DFT results

In experiments on unstrained Si (phase not stated), the electron mass is 0.19 m_e (lowest value of the anisotropic mass).
Task: estimate the optB86b-vdW result for 2H-Si (biaxially strained by +4.5% in the (0001) plane, cell otherwise fixed).
Answer: electron effective mass 0.15 m_e

Q: What does GGA-PBE give for BaMnPAs (I4/mmm)?
A: The magnetic moment is 0.00 μB/atom.

Experimentally, unstrained SiC (phase not stated) has an electron mass of 0.6 m_e (mean value).
Task: estimate the GGA-PBEsol result for 8H-SiC (-1.5% (10-10) biaxial strain).
Answer: electron effective mass 0.37 m_e

Task: estimate the SCAN result for hexagonal ZrTiN2 (P-6m2).
Answer: volume 10.8 Å³/atom